DFT results

We ran LAK on r2SCAN geometries on a Ga atom (with a share of the trapped electrons; neighbours O at 1.86, 1.87 and 1.88 Å; nearest metal Ga at 2.40 Å; 2.53 Å from the defect) at an O vacancy holding one H (charge -1; as H on metal; the missing O was bonded to 1 In and 2 Ga; nearest metals Ga at 1.6 Å, In at 2.1 Å, Ga at 2.5 Å, Zn at 3.4 Å and In at 3.5 Å) in low-density amorphous InGaZnO4 (5.53 g/cm³) (remark: such values missed their lab check; a learned potential made the glass; metals trap two of the electrons, and in HSE06 such forms are almost never as stable as charge +1; includes a lasting rearrangement of the glass) and found that its ⁷¹Ga quadrupole coupling constant (C_Q) is 17.6 MHz and its EFG asymmetry parameter η is 0.79.